DFT results

## tetragonal Pt$_4$Rh$_5$(001) surface [I4/mmm], film thickness 3.8 Å
HSE06 results
remark: doubtful: it includes the strain energy of another functional's geometry
surface energy γ: 2.37 J/m2

## rhombohedral ordered In$_{0.5}$Al$_{0.5}$Te(11$\bar{2}$0) surface [R3m], film thickness 4.1 Å
PET-OMAD-S (machine-learned potential) results
surface energy γ: 0.14 J/m2

## orthorhombic CuScSrSeTe$_2$(110) surface [Cmcm], film thickness 7.9 Å
HSE06 results
surface energy γ: 0.47 J/m2

## monoclinic W$_3$Ta$_4$(010) surface [Cm], film thickness 6.4 Å
PBEsol results
surface energy γ: 3.69 J/m2

## trigonal ordered Mg$_{0.5}$Cd$_{0.5}$S$_{0.5}$Se$_{0.5}$(11$\bar{2}$0) surface [P3m1], film thickness 8.3 Å
mBEEF results
remark: doubtful: it includes the strain energy of another functional's geometry
surface energy γ: 0.42 J/m2

## rhombohedral MoVTi$_2$C$_4$(11$\bar{2}$0) surface [R3m], film thickness 4.5 Å
HSE12s results
remark: doubtful: it includes the strain energy of another functional's geometry
surface energy γ: 3.57 J/m2

## monoclinic Zn$_2$Zr$_4$S(010) surface [C2/m], film thickness 9.4 Å
HSE06 results
remark: doubtful: it includes the strain energy of another functional's geometry
surface energy γ: 1.76 J/m2

## orthorhombic RbIO$_2$F$_2$(100) surface [Pca2$_1$], film thickness 12.7 Å
PBEsol results
surface energy γ: 0.21 J/m2

## trigonal IrMgRbCl$_6$(11$\bar{2}$0) surface [P312], film thickness 6.3 Å
HSE06 results
surface energy γ: 0.34 J/m2

## monoclinic YSrO(110) surface [C2/m], film thickness 7.8 Å
r2SCAN results
remark: doubtful: the cells may differ in a second way, such as a distortion that only some of them made, so their differences needn't come from the stated change
surface energy γ: 0.64 J/m2

## BaCaNi4Ge2 [P-6m2], (11-20) surface, 4.1 Å film
r2SCAN results
surface energy γ: 1.16 J/m2

## rhombohedral Cu$_3$Au$_2$(0001) surface [R$\bar{3}$m], film thickness 7.1 Å
EAM (force field) results
surface energy γ: 1.34 J/m2
experiment: Cu0.6Au0.4 (alloy): mean surface energy = 0.93 J/m² (1123 K)

## monoclinic AgPt$_4$(001) surface [C2/m], film thickness 12.0 Å
PET-OMAD-S (machine-learned potential) results
surface energy γ: 2.11 J/m2

## KHS [Cmcm], (100) surface, 9.3 Å film
HSE06 results
surface energy γ: 0.15 J/m2

## orthorhombic ordered Mg$_{0.2}$Zn$_{0.8}$S$_{0.8}$Se$_{0.2}$(100) surface [Imm2], film thickness 3.9 Å
HSE06 results
surface energy γ: 0.37 J/m2

## monoclinic Ag$_5$F$_3$Br$_2$(100) surface [C2/m], film thickness 15.4 Å
r2SCAN results
surface energy γ: 0.43 J/m2

## monoclinic CrLa$_2$O$_6$(001) surface [C2/c], film thickness 4.0 Å
r2SCAN results
surface energy γ: 0.78 J/m2

## hcp Ba(0001) surface [P6$_3$/mmc], film thickness 3.6 Å
r2SCAN results
surface energy γ: 0.36 J/m2

## tetragonal NiCo$_2$(001) surface [I4$_1$/amd], film thickness 10.3 Å
BEEF-vdW results
remark: doubtful: it includes the strain energy of another functional's geometry
surface energy γ: 2.35 J/m2

## cubic InRu$_2$Ta(110) surface [Fm$\bar{3}$m], film thickness 8.9 Å
PET-OMAD-S (machine-learned potential) results
surface energy γ: 2.17 J/m2

## tetragonal MoSnO$_4$(110) surface [I4$_1$md], film thickness 4.7 Å
PET-OMat-S (machine-learned potential) results
remark: not the ground state
surface energy γ: 0.70 J/m2

## orthorhombic PdTa$_3$(100) surface [Cmmm], film thickness 10.3 Å
EAM (force field) results
surface energy γ: 2.17 J/m2

## tetragonal Pd$_3$NbMg$_2$(101) surface [P4/mmm], film thickness 11.3 Å
r2SCAN results
surface energy γ: 1.73 J/m2

## trigonal InAuCo(11$\bar{2}$0) surface [P3m1], film thickness 8.9 Å
PBEsol results
surface energy γ: 0.85 J/m2